Y3Ag3Hg2 (space group P-62m, no. 189) | r²SCAN+rVV10 | mass per unit volume 8.80 g/cm3 | cohesive energy (E_coh) 3.35 eV per atom | DOS at the Fermi level 0.77 per eV per atom